Computed values

HSE06 on r²SCAN geometries gives an O atom (bonded to 3 In and 1 Ga; 3.14 Å from the defect) at interstitial H (charge +1; as a hydroxyl; nearest metals In at 2.4 Å, In at 2.4 Å, In at 2.7 Å, Ga at 2.7 Å and Ga at 2.9 Å) in indium gallium oxide (amorphous, 2 In per 1 Ga) (remark: such values missed their lab check; a learned potential made the glass) a ¹⁷O C_Q of -2.02 MHz.
HSE06 on r²SCAN geometries gives an O atom (bonded to 3 In and 1 Zn; 3.14 Å from the defect) at an O vacancy with one H 2.7 Å away (charge -1; as H on metal; the missing O was bonded to 3 In and 1 Zn; the metals nearest to the vacant site are In at 1.5 Å, In at 2.1 Å, Zn at 2.2 Å, In at 2.4 Å and In at 3.7 Å) in indium zinc oxide (amorphous, 2 In per 1 Zn) (remark: such values missed their lab check; a learned potential made the glass; it may ionize in a larger cell; metals trap two of the electrons, and in HSE06 such forms are almost never as stable as charge +1; the sign means little, as η is near 1) a ¹⁷O C_Q of -2.46 MHz.
LAK on r²SCAN geometries predicts that an O atom (bonded to 3 Ga; 3.07 Å from the defect) at an O vacancy (charge +2; the missing O was bonded to 2 Ga and 1 Zn; nearest metals Zn at 2.6 Å, Zn at 3.0 Å, Ga at 3.1 Å, Ga at 3.2 Å and Ga at 3.6 Å) in gallium zinc oxide (amorphous, 2 Ga per 1 Zn) (remark: such values missed their lab check; a learned potential made the glass) has a ¹⁷O C_Q of 5.61 MHz.
LAK on r²SCAN geometries predicts that an O atom (bonded to 4 In; 3.31 Å from the defect) at an O vacancy holding one H (charge +1; as H on metal; the missing O was bonded to 1 In and 3 Zn; nearest metals Zn at 1.7 Å, In at 1.9 Å, Zn at 2.2 Å, Zn at 2.7 Å and In at 3.3 Å) in indium zinc oxide (amorphous, 1 In per 2 Zn) (remark: such values missed their lab check; a learned potential made the glass) has a ¹⁷O C_Q of -2.57 MHz.
HSE06 on r²SCAN geometries gives an O atom (bonded to 2 In and 2 Zn; 2.83 Å from the defect) at interstitial H (charge -1; as H on metal; nearest metals Zn at 1.7 Å, Zn at 1.7 Å, Zn at 2.5 Å, Zn at 2.7 Å and In at 3.0 Å) in amorphous indium gallium zinc oxide with an atomic ratio of In:Ga:Zn = 2:1:3 (remark: such values missed their lab check; a learned potential made the glass; usually not the lowest form at this charge; includes a lasting rearrangement of the glass; the sign means little, as η is near 1) a ¹⁷O C_Q of 2.54 MHz.
r2SCAN meta-GGA predicts that an O atom (bonded to 1 In, 2 Ga and 1 Zn; 3.70 Å from the defect) at an O vacancy (charge +2; the missing O was bonded to 2 Ga and 1 Zn; nearest metals Ga at 2.5 Å, Zn at 2.7 Å, Ga at 2.7 Å, Ga at 2.9 Å and Ga at 3.1 Å) in amorphous In-Ga-Zn oxide (In:Ga:Zn = 1:2:1) (remark: such values missed their lab check; a learned potential made the glass) has a ¹⁷O C_Q of 1.43 MHz and an asymmetry parameter of the nuclear quadrupole interaction of 0.63.
r2SCAN meta-GGA gives an O atom (bonded to 4 Zn; 2.97 Å from the defect) at an O vacancy (charge +2; the missing O was bonded to 5 Zn; nearest metals Zn at 2.3 Å, Zn at 2.3 Å, Zn at 2.4 Å, Zn at 2.6 Å and Zn at 2.7 Å) in gallium zinc oxide (amorphous, 1 Ga per 5 Zn) (remark: such values missed their lab check; a learned potential made the glass; includes a lasting rearrangement of the glass) a ¹⁷O C_Q of 2.81 MHz and an asymmetry parameter of the nuclear quadrupole interaction of 0.81.
HSE06 on r²SCAN geometries predicts that an O atom (bonded to 1 In and 3 Zn; 3.24 Å from the defect) at interstitial H (charge +1; as a hydroxyl; nearest metals Zn at 2.3 Å, Zn at 2.4 Å, Zn at 2.5 Å, Zn at 2.5 Å and Zn at 2.8 Å) in amorphous In-Zn oxide (In:Zn = 1:5) (remark: such values missed their lab check; a learned potential made the glass) has a ¹⁷O C_Q of -2.90 MHz.
r²SCAN with semicore states gives an O atom (bonded to 3 In and 1 Ga at 2.07 to 2.25 Å) in indium gallium oxide (amorphous, 1 In per 2 Ga) (non-defective cell, melt-quench realization 3) (remark: such values missed their lab check; a learned potential made the glass) a ¹⁷O C_Q of 2.07 MHz.
LAK on r²SCAN geometries gives an O atom (bonded to 1 In, 1 Ga and 2 Zn; 3.81 Å from the defect) at interstitial H (charge -1; as a hydroxyl; nearest metals Zn at 2.4 Å, Zn at 2.5 Å, Zn at 2.6 Å, Zn at 2.7 Å and In at 2.8 Å) in amorphous indium gallium zinc oxide with an atomic ratio of In:Ga:Zn = 1:1:2 (remark: such values missed their lab check; a learned potential made the glass; it may ionize in a larger cell; metals trap two of the electrons, and in HSE06 such forms are almost never as stable as charge +1) a ¹⁷O C_Q of -2.01 MHz.
HSE06 on r²SCAN geometries gives an O atom (bonded to 3 Ga; to 3 Ga and 1 Zn without the defect; 2.64 Å from the defect) at interstitial H (charge +1; as a hydroxyl; nearest metals Ga at 2.3 Å, Ga at 2.5 Å, Zn at 2.6 Å, Ga at 2.6 Å and Zn at 3.1 Å) in gallium zinc oxide (amorphous, 5 Ga per 1 Zn) (remark: such values missed their lab check; a learned potential made the glass) a ¹⁷O C_Q of 3.84 MHz.
r2SCAN meta-GGA predicts that an O atom (bonded to 2 In and 2 Zn; 3.15 Å from the defect) at two interstitial H from a split H2 (charge 0; as one H on metal and a hydroxyl; the metals nearest to either H are Zn at 1.7 Å, Zn at 1.8 Å, Ga at 2.3 Å, Zn at 2.5 Å and In at 2.7 Å) in amorphous indium gallium zinc oxide with an atomic ratio of In:Ga:Zn = 1:3:6 (remark: such values missed their lab check; a learned potential made the glass) has a ¹⁷O C_Q of 4.24 MHz and an asymmetry parameter of the nuclear quadrupole interaction of 0.82.
r2SCAN meta-GGA predicts that an O atom (bonded to 2 In and 1 Ga; to 3 In and 1 Ga without the defect; 2.75 Å from the defect) at an O vacancy (charge +2; the missing O was bonded to 2 In, 1 Ga and 1 Zn; nearest metals Ga at 2.1 Å, Zn at 2.4 Å, In at 2.4 Å, In at 2.7 Å and Ga at 3.0 Å) in amorphous indium gallium zinc oxide with an atomic ratio of In:Ga:Zn = 2:1:2 (remark: such values missed their lab check; a learned potential made the glass; includes a lasting rearrangement of the glass) has a ¹⁷O C_Q of 3.20 MHz and an asymmetry parameter of the nuclear quadrupole interaction of 0.45.
LAK on r²SCAN geometries gives an O atom (bonded to 1 Ga and 3 Zn; 3.44 Å from the defect) at an O vacancy (charge +2; the missing O was bonded to 1 Ga and 2 Zn; nearest metals Zn at 1.8 Å, Ga at 1.9 Å, Zn at 2.2 Å, Ga at 3.1 Å and Zn at 3.4 Å) in amorphous Ga-Zn oxide (Ga:Zn = 1:2) (remark: such values missed their lab check; a learned potential made the glass; includes a lasting rearrangement of the glass) a ¹⁷O C_Q of -2.22 MHz.
r²SCAN with semicore states gives an O atom (bonded to 4 In at 2.19 to 2.25 Å) in indium zinc oxide (amorphous, 5 In per 1 Zn) (non-defective cell, melt-quench realization 7) (remark: such values missed their lab check; a learned potential made the glass) a ¹⁷O C_Q of 1.80 MHz.
LAK on r²SCAN geometries predicts that an O atom (bonded to 2 In and 2 Ga; 2.80 Å from the defect) at an O vacancy (charge +2; the missing O was bonded to 1 In and 2 Ga; nearest metals In at 1.8 Å, Ga at 2.2 Å, Ga at 2.5 Å, In at 3.2 Å and Ga at 3.5 Å) in amorphous indium gallium zinc oxide with an atomic ratio of In:Ga:Zn = 1:4:1 (remark: such values missed their lab check; a learned potential made the glass; includes a lasting rearrangement of the glass) has a ¹⁷O C_Q of 4.53 MHz.
LAK on r²SCAN geometries predicts that an O atom (bonded to 2 In and 2 Zn; 3.08 Å from the defect) at an O vacancy holding one H (charge -1; as H on metal; the missing O was bonded to 2 In and 2 Zn; nearest metals Zn at 1.7 Å, In at 2.2 Å, Zn at 2.3 Å, In at 2.6 Å and Zn at 3.7 Å) in amorphous In-Ga-Zn oxide (In:Ga:Zn = 3:1:1) (remark: such values missed their lab check; a learned potential made the glass; it may ionize in a larger cell; metals trap two of the electrons, and in HSE06 such forms are almost never as stable as charge +1) has a ¹⁷O C_Q of 3.34 MHz.
HSE06 on r²SCAN geometries gives an O atom (bonded to 1 In and 2 Ga; 3.84 Å from the defect) (the lower in coupling of 2 such) at an O vacancy with one H 2.4 Å away (charge -1; as H on metal; the missing O was bonded to 1 In and 2 Ga; the metals nearest to the vacant site are Ga at 1.3 Å, In at 1.9 Å, Ga at 2.2 Å, Ga at 3.6 Å and In at 3.6 Å) in indium gallium oxide (amorphous, 1 In per 1 Ga) (remark: such values missed their lab check; a learned potential made the glass; metals trap two of the electrons, and in HSE06 such forms are almost never as stable as charge +1) a ¹⁷O C_Q of 4.99 MHz.
r2SCAN meta-GGA gives an O atom (bonded to 3 Ga; 2.20 Å from the defect) at an O vacancy (charge 0; the missing O was bonded to 1 In and 2 Ga; nearest metals Ga at 1.5 Å, In at 1.8 Å, Ga at 2.3 Å, Ga at 3.2 Å and Ga at 3.4 Å) in indium gallium oxide (amorphous, 1 In per 5 Ga) (remark: such values missed their lab check; a learned potential made the glass) a ¹⁷O C_Q of 5.03 MHz and an asymmetry parameter of the nuclear quadrupole interaction of 0.33.
LAK on r²SCAN geometries gives an O atom (bonded to 1 Ga and 2 Zn; 1.56 Å from the defect) at interstitial H (charge -1; as a hydroxyl; nearest metals Zn at 2.4 Å, Zn at 2.5 Å, Ga at 2.6 Å, Zn at 2.7 Å and Ga at 2.9 Å) in gallium zinc oxide (amorphous, 1 Ga per 1 Zn) (remark: such values missed their lab check; a learned potential made the glass; metals trap two of the electrons) a ¹⁷O C_Q of -2.71 MHz.
HSE06 on r²SCAN geometries gives an O atom (bonded to 3 Ga; 2.86 Å from the defect) at an O vacancy (charge 0; the missing O was bonded to 3 Ga; nearest metals Ga at 1.7 Å, Ga at 1.7 Å, Ga at 2.1 Å, Ga at 3.1 Å and Ga at 3.2 Å) in amorphous Ga2O3 (remark: such values missed their lab check; a learned potential made the glass) a ¹⁷O C_Q of 5.84 MHz.
r2SCAN meta-GGA predicts that an O atom (bonded to 1 In, 1 Ga and 1 Zn; 3.92 Å from the defect) at interstitial H (charge +1; as a hydroxyl; nearest metals Zn at 2.4 Å, Zn at 2.5 Å, In at 2.6 Å, Ga at 2.6 Å and Ga at 2.8 Å) in amorphous indium gallium zinc oxide with an atomic ratio of In:Ga:Zn = 4:1:1 (remark: such values missed their lab check; a learned potential made the glass) has a ¹⁷O C_Q of 5.22 MHz and an asymmetry parameter of the nuclear quadrupole interaction of 0.21.
LAK on r²SCAN geometries gives an O atom (bonded to 2 In, 1 Ga and 1 Zn; 2.67 Å from the defect) at an O vacancy with one H 4.1 Å away (charge +1; as H on metal; the missing O was bonded to 2 Ga and 1 Zn; the metals nearest to the vacant site are Zn at 2.0 Å, Ga at 2.5 Å, Ga at 3.3 Å, In at 3.6 Å and In at 3.7 Å) in underdense amorphous InGaZnO4 of density 4.75 g/cm³ (remark: such values missed their lab check; a learned potential made the glass; includes a lasting rearrangement of the glass) a ¹⁷O C_Q of -3.06 MHz.
HSE06 on r²SCAN geometries gives an O atom (bonded to 4 In; 3.20 Å from the defect) at interstitial H (charge -1; as a hydroxyl; nearest metals In at 2.5 Å, In at 2.6 Å, In at 2.6 Å, Ga at 2.7 Å and Zn at 3.0 Å) in amorphous indium gallium zinc oxide with an atomic ratio of In:Ga:Zn = 5:1:3 (remark: such values missed their lab check; a learned potential made the glass; it may ionize in a larger cell; metals trap two of the electrons, and in HSE06 such forms are almost never as stable as charge +1) a ¹⁷O C_Q of 1.68 MHz.
r2SCAN meta-GGA gives an O atom (bonded to 2 In and 2 Zn; 2.70 Å from the defect) at an O vacancy holding one H (charge -1; as H on metal; the missing O was bonded to 1 In and 3 Zn; nearest metals Zn at 1.3 Å, In at 2.0 Å, Zn at 2.1 Å, Zn at 2.3 Å and Zn at 3.1 Å) in amorphous In-Zn oxide (In:Zn = 1:3) (remark: such values missed their lab check; a learned potential made the glass; it may ionize in a larger cell; metals trap two of the electrons, and in HSE06 such forms are almost never as stable as charge +1; the sign means little, as η is near 1) a ¹⁷O C_Q of -2.64 MHz and an asymmetry parameter of the nuclear quadrupole interaction of 0.94.
r2SCAN meta-GGA predicts that an O atom (bonded to 4 In; 3.36 Å from the defect) at interstitial H (charge +1; as a hydroxyl; nearest metals In at 2.5 Å, In at 2.5 Å, In at 2.6 Å, In at 3.1 Å and Ga at 3.3 Å) in amorphous indium gallium zinc oxide with an atomic ratio of In:Ga:Zn = 3:2:1 (remark: such values missed their lab check; a learned potential made the glass) has a ¹⁷O C_Q of 2.17 MHz and an asymmetry parameter of the nuclear quadrupole interaction of 0.42.
HSE06 on r²SCAN geometries gives an O atom (bonded to 1 In and 2 Ga; 3.45 Å from the defect) at an O vacancy (charge 0; the missing O was bonded to 3 In; nearest metals In at 1.4 Å, In at 2.1 Å, In at 2.2 Å, Ga at 3.1 Å and Zn at 3.3 Å) in amorphous In-Ga-Zn oxide (In:Ga:Zn = 2:3:1) (remark: such values missed their lab check; a learned potential made the glass) a ¹⁷O C_Q of 4.30 MHz.
LAK on r²SCAN geometries gives an O atom (bonded to 1 Ga and 2 Zn; 3.63 Å from the defect) at an O vacancy holding one H (charge -1; as H on metal; the missing O was bonded to 1 Ga and 2 Zn; nearest metals Zn at 1.4 Å, Ga at 1.8 Å, Zn at 2.0 Å, Zn at 3.4 Å and In at 3.6 Å) in amorphous indium gallium zinc oxide with an atomic ratio of In:Ga:Zn = 1:1:4 (remark: such values missed their lab check; a learned potential made the glass; it may ionize in a larger cell; metals trap two of the electrons, and in HSE06 such forms are almost never as stable as charge +1) a ¹⁷O C_Q of 3.63 MHz.
r2SCAN meta-GGA predicts that an O atom (bonded to 1 In, 1 Ga and 2 Zn; 2.87 Å from the defect) at interstitial H (charge +1; as a hydroxyl; nearest metals Ga at 2.4 Å, Zn at 2.6 Å, In at 3.0 Å, Ga at 3.1 Å and Zn at 3.3 Å) in amorphous indium gallium zinc oxide with an atomic ratio of In:Ga:Zn = 1:3:2 (remark: such values missed their lab check; a learned potential made the glass) has a ¹⁷O C_Q of 1.69 MHz and an asymmetry parameter of the nuclear quadrupole interaction of 0.51.